HfGeS(100) (P4/nmm, No. 129), 5.4-Å-thick slab / PBEsol / average distance from each atom to its closest neighbor: 2.565 Å / z_max − z_min of the slab's atomic positions: 3.896 Å / minimum interatomic distance: 2.491 Å
Hf2Si, thin film exposing the (100) face, approximately 10 Å thick, with Zr on the outermost Hf sites / PBEsol / average distance from each atom to its closest neighbor: 2.676 Å / distance between the outermost atomic planes: 8.380 Å / shortest interatomic distance between a substituted site and the remainder of the film: 2.670 Å
ScNbSi(100) (I4/mmm, No. 139), 7.7-Å-thick slab / r2SCAN / average distance from each atom to its closest neighbor: 2.693 Å / z_max − z_min of the slab's atomic positions: 5.840 Å / minimum interatomic distance: 2.640 Å
PrMnSi(100) (P4/nmm, No. 129), 3.9-Å-thick slab / PBEsol / average distance from each atom to its closest neighbor: 2.549 Å / z_max − z_min of the slab's atomic positions: 2.216 Å / minimum interatomic distance: 2.369 Å
Ti4GeSi(101) (P4/mcc, No. 124), 3.9-Å-thick slab / r2SCAN / average distance from each atom to its closest neighbor: 2.595 Å / z_max − z_min of the slab's atomic positions: 2.532 Å / minimum interatomic distance: 2.545 Å
HfZr2TiN4(110) (P4mm, No. 99), 6.7-Å-thick slab / r2SCAN / average distance from each atom to its closest neighbor: 2.157 Å / z_max − z_min of the slab's atomic positions: 4.731 Å / minimum interatomic distance: 1.993 Å
Hf4CN3(110) (P4/mmm, No. 123), 11.3-Å-thick slab / r2SCAN / average distance from each atom to its closest neighbor: 2.215 Å / z_max − z_min of the slab's atomic positions: 9.333 Å / minimum interatomic distance: 2.139 Å
MoPt3Ni3(0001) (P6_3/m, No. 176), 4.3-Å-thick slab / r2SCAN / average distance from each atom to its closest neighbor: 2.473 Å / z_max − z_min of the slab's atomic positions: 2.187 Å / minimum interatomic distance: 2.412 Å